First-principles data

With HSE06 on r2SCAN geometries, we obtain for an O atom (bonded to 1 In, 1 Ga and 1 Zn; 3.31 Å from the defect) at an O vacancy (charge 0; the missing O was bonded to 1 In, 1 Ga and 2 Zn; nearest metals Ga at 1.5 Å, In at 1.9 Å, Zn at 2.4 Å, Zn at 2.5 Å and Zn at 3.6 Å) in reduced-density amorphous InGaZnO4 (ρ = 5.24 g cm⁻³) (remark: such values missed their lab check; a learned potential made the glass) a ¹⁷O quadrupole coupling constant (C_Q) of 4.27 MHz.